Calculated properties

When a random distribution of Ir on the Al sublattice of Al$_{3}$Sc (scandium trialuminide) (Pm$\bar{3}$m, no. 221) (concentration 4% on the aluminum sublattice, 2.9 per 100 sites overall) is calculated with GGA-PBEsol, the shortest Ir–Ir distance is 3.00 angstrom, the d$_{min}$(Ir–Sc) is 2.83 angstrom, the d$_{min}$(Ir–Al) is 2.68 angstrom, the shortest Sc–Sc distance is 3.98 angstrom, the d$_{min}$(Sc–Al) is 2.77 angstrom and the shortest Al–Al distance is 2.68 angstrom.